DFT results

Formula, System, Method, Remark, Energy of the dissociated state (two OH groups) relative to the molecular state [eV]
one added water molecule (whole or as two hydroxyls) in amorphous In-Ga oxide (In:Ga = 3:1), "at a site beside a void where it rests at charge 0 as two hydroxyls, with O bonded to In at 2.08 Å, In at 2.18 Å, and O bonded to Ga at 2.02 Å, In at 2.11 Å", HISS, "a learned potential made the glass; not checked against measurements, and a related check on crystals missed; one site in one model", -0.37